DFT results

r²SCAN+rVV10 predicts that W2SeS3 in P-6m2 has a m* of holes parallel to the (001) plane of 0.64 m0 and a hole eff. mass (c direction) of 1.1 m0.

r²SCAN+rVV10 gives Tl2SeHI in P21/m a mh* (∥ b) of 0.36 m0, an effective hole mass along a direction tilted 6° from the c axis of 0.47 m0 and a hole effective mass mh* at 6° from the (100) normal of 1.8 m0.

r²SCAN+rVV10 gives C8H3Cl3N2O2 in P-1 a hole eff. mass (5° from a) of 1.2 m0, an effective mass of holes at 12° to the ac-plane normal of 5.5 m0 and a hole effective mass at 10° from the normal to the ab plane of 14 m0.

r²SCAN predicts that K2CuHgF6 in I4/m has a m* of holes parallel to the (001) plane of 4.2 m0 and a hole eff. mass (c direction) of 1.8 m0.

r²SCAN+rVV10 predicts that Eu3SnI8 in R-3m has a m* of holes parallel to the (001) plane of 12 m0.

r²SCAN+rVV10 predicts that lithium yttrium borohydride (LiY(BH4)4) in P-42m has a m* of holes parallel to the (001) plane of 2.3 m0 and a hole eff. mass (c direction) of 2.2 m0.

r²SCAN+U+rVV10 predicts that MnMgCs2Br6 in R-3m has a m* of holes parallel to the (001) plane of 1.8 m0.

r²SCAN gives BaPO3F in P21/c a hole mass along an axis tilted 4° from [101] of 7.2 m0, a hole mass along an axis tilted 3° from [10−1] of 22 m0 and a mh* (∥ b) of 34 m0.

r²SCAN+rVV10 gives PdY2Te3 in Pnma a mh* (∥ b) of 0.27 m0, a hole eff. mass (a direction) of 0.56 m0 and a hole eff. mass (c direction) of 6.7 m0.

r²SCAN predicts that zinc dichromate (ZnCr2O7) in P21 has a hole eff. mass (5° from a) of 2.4 m0, a hole effective mass at 5° from the normal to the ab plane of 9.5 m0 and a mh* (∥ b) of 13 m0.

r²SCAN+rVV10 gives CaGdCuTeSe2 in Cmcm a hole eff. mass (a direction) of 0.23 m0, a hole eff. mass (c direction) of 1.3 m0 and a mh* (∥ b) of 42 m0.

r²SCAN predicts that Ba2Gd(BO3)2Cl in P21/m has a mh* (∥ b) of 2.4 m0, a hole mass along an axis tilted 15° from [10−1] of 3.1 m0 and a hole mass along an axis tilted 16° from [101] of 21 m0.

r²SCAN gives Al2ZnSe3S in P1 a hole mass along an axis tilted 2° from [110] of 0.63 m0, a hole effective mass at 16° from the normal to the ab plane of 1.5 m0 and a hole mass along an axis tilted 17° from [1−10] of 6.0 m0.

r²SCAN gives sodium orthonitrate (Na3NO4) in Pbca a mh* (∥ b) of 18 m0, a hole eff. mass (a direction) of 30 m0 and a hole eff. mass (c direction) of 32 m0.

r²SCAN gives OsBaK2O4 in I-4m2 a m* of holes parallel to the (001) plane of 12 m0 and a hole eff. mass (c direction) of 20 m0.

r²SCAN gives YRbSi2O6 in C2/c a hole eff. mass (c direction) of 3.9 m0, a mh* (∥ b) of 9.3 m0 and a hole effective mass perpendicular to the bc plane of 15 m0.